zinc-blende SiGe (F-43m), Ga on Si's site next to a vacancy of Si, an ordered alloy, charge 0, spin 1/2, about C1 symmetry, nucleus: Ge with 3 Si at 2.42 to 2.51 Å, 3.71 Å from the atom with the most spin by DD-PBE0 on HSE06 geometries → net spin on the atom (in its Voronoi cell) 0.035 electrons
Ru (ruthenium) (P6₃/mmc, hexagonal), pair of substitutional molybdenum (replacing ruthenium) and interstitial hydrogen atoms, 96-site supercell, 3.57 Å apart, sharing 2 host neighbours, H beside 6 Ru by RPBE on rescaled r2SCAN geometries (remark: not checked against measurements) → binding energy (positive if they attract) 0.016 eV
clean aluminum (111) surface, ordered monolayer of the amine C8H19N (R-NH2 → RNH2*, R = octyl), 3.63 molecules per nm², 1 per cell by BEEF-vdW on rev-vdW-DF2 geometries (remark: this kind of calculation missed its lab check; such changes were mostly too negative; a thicker slab binds a little more weakly) → change in work function on coating -2.44 eV
silicon-I, Au_Si–Oᵢ complex, in its lowest form at each charge by hybrid DFT (HSE06) → relaxation volume (charge 0) 13.7 Å³, slope of the formation energy with tensile biaxial strain in the (001) plane (charge 0, minimum over orientations) -165 meV/%, slope of the formation energy with tensile biaxial strain in the (001) plane (charge 0, maximum over orientations) 15 meV/%, slope of the formation energy with tensile strain under uniaxial stress along [110] (charge 0, minimum over orientations) -142 meV/%, slope of the formation energy with tensile strain under uniaxial stress along [110] (charge 0, maximum over orientations) 7 meV/%
MgZnO₂ (Pmc2₁) containing 6.6×10²⁰ cm⁻³ Al dopants on Mg sites (Al occupancy of 3.12% of the Mg sites), ordered alloy, periodic array of neutral dopants, at the undoped r2SCAN lattice, no spin-orbit coupling by DFT (r2SCAN) (remark: the same calculation in HSE06 missed its lab check) → Fermi level above the valence band edge 3.363 eV, rise of the absorption edge 0.712 eV, optical effective mass of the electrons 0.440 m_e, unscreened plasma energy 1.44 eV
V_N carrying 2 extra H atoms near the Si₃N₄ interface with the polar faces of GaN, 1.4 Å into the amorphous Si3N4 from interface 2, the N face, (000-1), of GaN against Si3N4 by hybrid DFT (HSE06) (remark: one site in one model; the passivant doesn't stay bonded at the defect; this method missed its lab check) → transition level above valence band of GaN (+3/+1) 1.69 eV
hexagonal lanthana, Ge_La–Oᵢ complex, charge +2, spin 1/2, about C1 symmetry, nucleus: O with 4 La at 2.35 to 2.41 Å and 1 O at 2.57 Å, 2.57 Å from the atom with the most spin by PBEsol on HSE06 geometries → isotropic ¹⁷O hyperfine coupling a -6.14 MHz, axial ¹⁷O hyperfine coupling b (A∥ = a + 2b) -10.6 MHz, net spin on the atom (in its Voronoi cell) 0.068 electrons
the reaction SiHCl3* → SiHCl2* + Cl* on Si-terminated Mo3Si(110) precovered with 7.4 Br per nm², 1.35 nm² cell by optB88-vdW//rev-vdW-DF2 (remark: not checked against measurements; an adsorbed state may be short-lived) → reaction energy (each species adsorbed separately) 1.89 eV